Computed values

Compound	Space group	System	Functional	Result	expt.
scheelite-type NaO$_4$I	-	-1% equibiaxial strain in (001)	DFT (PBEsol)	static dielectric constant κ 9.2	unstrained NaO4I (scheelite structure, I41/a): static permittivity 6.3 (polycrystal, 298 K)
AlGaTe2	Cm	-	HSE06+D3	lattice parameter along the a axis 7.073 Å; lattice parameter b 12.25 Å; lattice constant c 8.961 Å; crystal density 4.681 g/cm^3; mean distance to the closest neighbouring atom 2.565 Å; angle between the a and c axes of the conventional cell 105.3 °	-
Al$_3$P$_2$Sb	Immm	-	DFT (PBEsol)	formation energy -0.21 eV/atom	-
FeAuAs$_4$	P2/m	-	optB88-vdW	density of states N(E) averaged over approximately E$_F$ ± 0.2 eV 0.441 states/eV per atom	-
Cr$_2$AlInSe$_6$	Cm	ferromagnetic configuration	rev-vdW-DF2	magnetization M 0.60 Bohr magnetons per atom	-
SrCoRh$_4$P$_2$	Immm	-	DFT (PBEsol)	formation energy -0.69 eV/atom	-
Ta$_7$Fe	Im$\bar{3}$m	-	MS-B86bl	cell volume per atom 16.8 Å^3/atom	-
LaZrPd$_6$	P4/mmm	-	DFT (PBEsol)	cell volume per atom 16.7 Å^3/atom	-